Calculated properties

compound  symmetry  method  result
Rh₂CsSi₂  #139  r2SCAN+rVV10  ρ_calc 5.52 g/cm3; E_compound − E_competing phases 130 meV per atom; crystal binding energy relative to isolated atoms 4.96 eV/atom; D(EF) 0.41 per eV per atom
ReWTe₂  #6  r2SCAN+rVV10  ρ_calc 9.64 g/cm3; E_compound − E_competing phases 85 meV per atom; crystal binding energy relative to isolated atoms 5.39 eV/atom; D(EF) 0.49 per eV per atom
ZrGeTe₃Se  #11  r2SCAN+rVV10  ρ_calc 5.93 g/cm3; E_compound − E_competing phases 20 meV per atom; crystal binding energy relative to isolated atoms 4.06 eV/atom
TlPbTe2Cl2  Cmcm  r2SCAN+rVV10  ρ_calc 6.75 g/cm3; E_compound − E_competing phases 65 meV per atom; crystal binding energy relative to isolated atoms 2.97 eV/atom; D(EF) 0.16 per eV per atom